Calculated properties

HSE06 predicts that ZrAgGa2 in P4/mmm, #123 (ε_biax = +3% in the (001) plane, all other strains zero) has a computed E_gap of 0.00 eV.
HSE06 predicts that K2CdSiO4 in I-4, #82 has a computed E_gap of 4.40 eV.